When a germanium dopant on a silicon site in Au<sub>3</sub>RbSi [R3] (1 in 7) is calculated with SevenNet-l3i5 (machine-learned potential), the substitution energy E<sub>sub</sub> is 0.13 eV.
We ran DD-RSH-CAM on a neutral vacancy on the tin sublattice in SnSrS<sub>2</sub> [Pmn2<sub>1</sub>] (32-atom cell) and found that its calculated widest gap in the density of states around E<sub>F</sub> is 0.862 eV and its calculated E<sub>gap</sub> (HOMO-LUMO) is 0.862 eV.
We ran PBE0 on neutral antisite tin on the silicon sublattice (4-fold site) in Sn<sub>3</sub>GeSi<sub>2</sub>N<sub>8</sub> [R3m] (28-atom cell) and found that its calculated widest gap in the density of states around E<sub>F</sub> is 3.165 eV and its calculated E<sub>gap</sub> (HOMO-LUMO) is 3.165 eV.
When the (10-11) surface of SrCa8Bi6 [R-3] (14.8 Å film) is calculated with PBEsol+D3(BJ) (remark: doubtful: it includes the strain energy of another functional's geometry), the surface energy per unit area is 0.92 J m-2.
When a neutral W vacancy in WSiC2 [R3m] (28-atom cell, from the pure elements) is calculated with LDA (remark: doubtful: it includes the strain energy of another functional's geometry), the energy of formation is 3.12 eV.
We ran vdW-DF3-opt1 on Br substituting for Se (next to 3 Mg and 3 Pb) in MgPbSe2 [C2/m] (1 in 16) (remark: doubtful: it includes the strain energy of another functional's geometry) and found that its substitution energy E<sub>sub</sub> is -0.03 eV.
When Au substituting for Zn (site 1 of 4) in HgZn4S2Te3 [Cm] (1 in 12) is calculated with PBEsol, the calculated E<sub>gap</sub> (HOMO-LUMO) is 0.000 eV.
When AuBa<sub>2</sub>Sb [P4/mmm] is calculated with PBEsol, the ΔE<sub>f</sub> is -0.84 eV per atom.
We ran mBEEF on the RhMo<sub>2</sub>Ta<sub>3</sub> (010) surface [Cmmm] (20.1 Å film) and found that its work function is 4.78 eV.
When Pd<sub>5</sub>MnMg<sub>4</sub> [P4/mmm] is calculated with r²SCAN (remark: not the ground state), the a is 3.040 angstrom, the c-axis lattice parameter is 16.82 angstrom, the density ρ is 7.305 g/cm3, the mean nearest-neighbor separation is 2.723 angstrom and the shortest interatomic contact is 2.691 angstrom.
We ran SevenNet-0 (machine-learned potential) on the MoTi<sub>4</sub> (001) surface [P2<sub>1</sub>/m] (8.0 Å film) (remark: doubtful) and found that its surface energy per unit area is 1.92 J m-2.
We ran r²SCAN on a tantalum dopant on a titanium site in δ′-Ti<sub>2</sub>N (1 in 20) and found that its substitution energy E<sub>sub</sub> is 0.81 eV.
We ran PBEsol on neutral antisite cerium on the cobalt sublattice (10-fold site) in Co<sub>5</sub>Fe<sub>12</sub>Ce<sub>2</sub> [R-3m] (38-atom cell) (remark: doubtful) and found that its density of states within about 0.4 eV of the Fermi energy is 1.363 states/eV per atom, its spin polarisation of the electronic states near the Fermi level is -28.09 %, its total spin magnetic moment of the cell is 56.52 μB and its maximum spin magnetic moment on a single atom is 2.177 μB.
We ran r²SCAN on MgScRhZn [F-43m] and found that its ΔE<sub>f</sub> is -0.54 eV per atom.
When ScZr6N8 [Fm-3m] is calculated with r²SCAN, the a is 9.078 angstrom.
When the NiRu<sub>3</sub> (11-20) surface [P-6m2] (5.3 Å film) is calculated with EV93, the magnetization M is 0.30 Bohr magnetons per atom.